evGW0@PBEsol run on ZrTiSe2H2Br2 (R3m), -2.25% biaxial strain in the (0001) plane, other dimensions held finished: calculated smallest valence-to-conduction band gap at the same k-point = 2.991 eV
rVV10 run on TaCl3Br (C2/m) finished: calculated smallest valence-to-conduction band gap at the same k-point = 1.081 eV